First-principles data

[TDDFT on the F centre (PBE0, in an embedded cluster)] fluorite-type MgF2 (space group Fm-3m, cubic): mean F-band absorption energy E_abs from time-dependent DFT = 4.37 eV, position of the lowest-energy component of the F-center band from time-dependent DFT = 4.37 eV, F-centre absorption band splitting by time-dependent density functional theory = 0.00 eV
[TDDFT on the F centre (PBE0, in an embedded cluster)] B1 RbI: mean F-band absorption energy E_abs from time-dependent DFT = 1.94 eV, position of the lowest-energy component of the F-center band from time-dependent DFT = 1.94 eV, F-centre absorption band splitting by time-dependent density functional theory = 0.00 eV
[TDDFT on the F centre (PBE0, in an embedded cluster)] tetragonal Li2S (space group P4_2/mnm, tetragonal): mean F-band absorption energy E_abs from time-dependent DFT = 2.80 eV, position of the lowest-energy component of the F-center band from time-dependent DFT = 2.57 eV, F-centre absorption band splitting by time-dependent density functional theory = 0.65 eV
[TDDFT on the F centre (PBE0, in an embedded cluster)] rock-salt SrTe (space group Fm-3m, cubic): mean F-band absorption energy E_abs from time-dependent DFT = 2.03 eV, position of the lowest-energy component of the F-center band from time-dependent DFT = 2.03 eV, F-centre absorption band splitting by time-dependent density functional theory = 0.00 eV
[TDDFT on the F centre (PBE0, in an embedded cluster)] cubic Li3OCl (space group Pm-3m, cubic): mean F-band absorption energy E_abs from time-dependent DFT = 3.50 eV, position of the lowest-energy component of the F-center band from time-dependent DFT = 3.50 eV, F-centre absorption band splitting by time-dependent density functional theory = 0.00 eV
[TDDFT on the F centre (PBE0, in an embedded cluster)] cubic Mg4Al6O12S (space group I-43m, cubic): mean F-band absorption energy E_abs from time-dependent DFT = 3.29 eV, position of the lowest-energy component of the F-center band from time-dependent DFT = 3.29 eV, F-centre absorption band splitting by time-dependent density functional theory = 0.00 eV
[TDDFT on the F centre (PBE0, in an embedded cluster)] antifluorite K2O (space group Fm-3m, cubic): mean F-band absorption energy E_abs from time-dependent DFT = 2.61 eV, position of the lowest-energy component of the F-center band from time-dependent DFT = 2.61 eV, F-centre absorption band splitting by time-dependent density functional theory = 0.00 eV
[TDDFT on the F centre (PBE0, in an embedded cluster)] B2 KI: mean F-band absorption energy E_abs from time-dependent DFT = 1.96 eV, position of the lowest-energy component of the F-center band from time-dependent DFT = 1.96 eV, F-centre absorption band splitting by time-dependent density functional theory = 0.00 eV
[TDDFT on the F centre (PBE0, in an embedded cluster)] Sr2MgO2Br2 (space group I4/mmm): mean F-band absorption energy E_abs from time-dependent DFT = 2.97 eV, position of the lowest-energy component of the F-center band from time-dependent DFT = 2.94 eV, F-centre absorption band splitting by time-dependent density functional theory = 0.08 eV
[TDDFT on the F centre (PBE0, in an embedded cluster)] wurtzite MgSe: mean F-band absorption energy E_abs from time-dependent DFT = 2.75 eV, position of the lowest-energy component of the F-center band from time-dependent DFT = 2.58 eV, F-centre absorption band splitting by time-dependent density functional theory = 0.52 eV
[TDDFT on the F centre (PBE0, in an embedded cluster)] rhombohedral Rb4MgCl6 (space group R-3c, rhombohedral): mean F-band absorption energy E_abs from time-dependent DFT = 2.57 eV, position of the lowest-energy component of the F-center band from time-dependent DFT = 2.29 eV, F-centre absorption band splitting by time-dependent density functional theory = 0.59 eV
[TDDFT on the F centre (PBE0, in an embedded cluster)] tetragonal Rb2MgCl4 (space group I4/mmm, tetragonal): mean F-band absorption energy E_abs from time-dependent DFT = 2.67 eV, position of the lowest-energy component of the F-center band from time-dependent DFT = 2.48 eV, F-centre absorption band splitting by time-dependent density functional theory = 0.29 eV